formula & space group & functional & remark & top zone-centre optical mode [cm^-1] \\
\hline
cubic VRuAs & F$\bar{4}$3m & DFT-r2SCAN & without LO-TO splitting & 259 \\